Task: estimate the r²SCAN result for Zn2MgO3 (#160).
Answer: net spin moment 0.0 μ_B/atom